Simulation summary

Compound; Case; Theory; Remark; Activation barrier from the separately adsorbed reactants [eV]
the reaction Ru(C2H5)Cp(CO)2* + O* → Ru(cyclo[CCHCHCHCH])(C2H5)(CO)2* + OH* on Ru(0001) precovered with 5.0 O per nm²; 1.59 nm² cell; rev-vdW-DF2; this method missed its lab check on clean surfaces' barriers; 0.87
hydrogen abstraction from H2O* by acac*, yielding OH* and Hacac*, on Mo(321); Hacac: acetylacetone (enol), acac: acetylacetonate; rev-vdW-DF2; this method missed its lab check; 0.41